| crystal | symmetry | case | theory | remark | surface formation energy [J m⁻²] | experimental value |
|---|---|---|---|---|---|---|
| LaTiAl$_{4}$ | P6/mmm, #191 | (11-20)-oriented surface, 6.7 Å slab | DFT-PBEsol | - | 1.26 | - |
| In2PSb | P3m1 | (11-20) surface, 8.7 Å film | DFT-PBEsol | - | 0.38 | - |
| B2 RhAl | Pm-3m | (110) surface, 4.2 Å film | PET-OMAD-S (machine-learned potential) | - | 2.02 | - |
| Zn$_{2}$Al$_{3}$ | Immm, #71 | (001)-oriented surface, 14.1 Å slab | optB88-vdW | doubtful: it includes the strain energy of another functional's geometry | 0.82 | - |
| FeCoPd2 | Pmmm | (110) surface, 4.4 Å film | EAM (force field) | - | 1.63 | - |
| hcp iron | - | (0001)-oriented surface, 5.8 Å slab | DFT (LDA) | doubtful | 3.60 | Fe (Im-3m): mean surface energy = 1.95 J/m² (in ultra high vacuum or helium) |
| Ga$_{2}$Al$_{2}$P$_{3}$As | R3m, #160 | (11-20)-oriented surface, 7.9 Å slab | DFT (LDA) | doubtful: it includes the strain energy of another functional's geometry | 0.96 | - |
| vacancy-ordered double perovskite cesium tin(IV) bromide | Fm-3m, #225 | (111)-oriented surface, 12.5 Å slab | vdW-DF-cx | doubtful: it includes the strain energy of another functional's geometry | 0.20 | - |